{"compound": "V₅B₂Si T2 phase", "method": "vdW-DF-cx", "N(E) within ~0.4 eV of EF [states/eV per atom]": 0.470}
{"compound": "LaMn3Si2", "space_group": "P6/mmm", "system": "spins alternating (0001) planes", "method": "LDA", "N(E) within ~0.4 eV of EF [states/eV per atom]": 0.991, "largest on-site spin moment [Bohr magnetons]": 1.969, "total energy relative to the ferromagnetically initialized calculation [meV per Mn atom]": 58.26}
{"compound": "tetragonal Fe₂Co₆NiSi₃", "space_group": "I4/mmm, No. 139", "system": "+1% [100] uniaxial strain", "method": "vdW-DF-cx", "N(E) within ~0.4 eV of EF [states/eV per atom]": 0.928, "spin polarization near the Fermi level [%]": -45.35, "largest on-site spin moment [Bohr magnetons]": 2.755}
{"compound": "monoclinic WTi₂SnS₈", "space_group": "C2/m, No. 12", "system": "-2% [001] uniaxial strain", "method": "GGA-PBE", "N(E) within ~0.4 eV of EF [states/eV per atom]": 0.383, "strain energy per atom [meV/atom]": 2.097, "uniaxial tensile stress (negative in compression) [GPa]": -1.429}